When Tc on Ti's site in tetragonal SrTiO3 [I4/mcm] (charge -1, spin 1, about C2h symmetry, nucleus: Tc with 6 O at 1.98 to 2.02 Å, part of the defect and with the most spin) is calculated with DD-PBE0 on HSE06 geometries (remark: transition-metal guests' couplings missed their lab check; some of the distortion may be the host's own; the orbital term is left out, and may be large), the isotropic ⁹⁹Tc hyperfine coupling a is -367 MHz and the axial ⁹⁹Tc hyperfine coupling b (A∥ = a + 2b) is 40.7 MHz.